First-principles data

[vdW-DF3-opt1] Hf4CN3 [Cmmm], at the lattice parameters of Ti4CN3: density of states within about 0.2 eV of the Fermi energy = 0.212 states/eV per atom
[DFT (r2SCAN)] MnCo2Al [Fm-3m], biaxial ε∥ = +1.2%, (111) plane: density of states within about 0.2 eV of the Fermi energy = 0.616 states/eV per atom, mean magnitude of the group velocity on the Fermi surface = 1.888 10⁵ m/s, spin polarisation near the Fermi level = 20.91 %, largest single-site spin moment (m_max) = 2.960 μ_B, energy difference ΔE with respect to the unstrained lattice = 4.716 meV/atom, average in-plane normal stress (+ tensile, − compressive) = 5.314 GPa
[r2SCAN+SOC] V5Si [Cmmm]: density of states within about 0.2 eV of the Fermi energy = 0.839 states/eV per atom
[WC] NbSi4C5 [I-4m2]: density of states within about 0.2 eV of the Fermi energy = 0.290 states/eV per atom